{"compound": "Si (silicon)", "method": "hybrid DFT (HSE06)", "computed lowest direct bandgap [eV]": 3.31, "lab value": "smallest direct gap 3.4 eV (298 K, at Γ)"}
{"compound": "tetragonal CuBe2GaS4 (copper beryllium gallium sulfide)", "space_group": "I-42m, No. 121", "method": "hybrid DFT (HSE06)", "computed lowest direct bandgap [eV]": 3.56}